Within DFT-PBE, tetragonal La₃TiAl₂O₉ in P4/mmm, tetragonal (-1% uniaxial deformation along [110]) is found to have a lattice constant a of 3.850 angstrom, a length of lattice vector c of 11.63 angstrom, a volumetric mass density of 6.379 g/cm³, a mean distance to the closest neighbouring atom of 2.068 angstrom, a minimum distance from La to its nearest neighbors of 2.702 angstrom and a longest La bond length in the first coordination shell of 2.789 angstrom.
cubic Ni₃Ge₃Si₄ in Im-3m, cubic was studied in DFT-PBE, where its lattice constant a equals 8.318 angstrom.
Within DFT-PBE, Fe2Ni in I4/mmm (at 4.5 GPa) is found to have a lattice constant a of 2.472 angstrom, a length of lattice vector c of 11.04 angstrom, a volumetric mass density of 8.389 g/cm³, a mean distance to the closest neighbouring atom of 2.472 angstrom, a minimum distance from Ni to its nearest neighbors of 2.472 angstrom and a longest Ni bond length in the first coordination shell of 2.507 angstrom.
monoclinic Ge₄SSe₂Te in Pm, monoclinic (Pm chemical order, 67% hetero-pairs) was studied in r2SCAN+rVV10, where its lattice constant a equals 4.569 angstrom, its b-axis lattice constant equals 3.850 angstrom, its length of lattice vector c equals 11.02 angstrom, its volumetric mass density equals 5.212 g/cm³ and its mean distance to the closest neighbouring atom equals 2.527 angstrom.